Simulation summary

We ran r2SCAN-D4/SMD//B3LYP-D4 on Al–As bond cleavage in AlCl2(H2O)-AsH2 (a cluster model of AlAs) by HCl in aqueous solution (3 additional explicit water molecules, 1 M preassociated etchant, incoming ligand binds to the metal first) (remark: this method missed its lab check; the vibrations don't confirm a saddle; includes the metal's uptake of water; the metal may hold too few waters) and found that its free energy at 25 °C of the third activated complex (cleavage of the Al-As bond) with the separated reactants taken as zero is -47.1 kJ mol⁻¹. We ran DLPNO-CCSD(T)/CBS//B3LYP-D4 plus ωB97M-V/SMD solvation on the Si–N bond-breaking reaction between OH⁻ and a cluster mimicking silicon nitride (Si(OH)3-NHSiH3) under aqueous conditions (associative attack at 1 molar etchant, with 2 more water molecules included explicitly) (remark: this method missed its lab check; in ωB97M-V/SMD it lies below a neighboring minimum, so is no barrier from that side) and found that its relative Gibbs energy of TS3 (Si-N scission and H transfer, 25 °C, separated reactants = 0) is 30.0 kJ mol⁻¹. We ran ωB97M-V/C-PCM//B3LYP-D4 on the aqueous cleavage of the Si-O bond of SiH2(GeH3)-OH (a cluster model of SiGe) by HF (3 further explicit waters, etchant at 1 mol/L, associative path) (remark: this method missed its lab check; no saddle was found, so a constrained structure stands in for it) and found that its free energy at 25 °C of the third activated complex (cleavage of the Si-O bond) with the separated reactants taken as zero is 23.7 kJ mol⁻¹. We ran r2SCAN-D4/SMD//B3LYP-D4 on the splitting of the SiH2-Si bond by NH2O⁻ at a (100)-type edge atom of a water-solvated ten-atom silicon cage with dangling bonds saturated by hydrogen (associative attack at 1 molar etchant, with 3 more water molecules included explicitly) (remark: this method missed its lab check; no saddle was found, so a constrained structure stands in for it; in ωB97M-V/SMD it lies below a neighboring minimum, so is no barrier from that side) and found that its G(TS3, Si-O forming) − G(separated reactants) at 25 °C is 54.4 kJ mol⁻¹.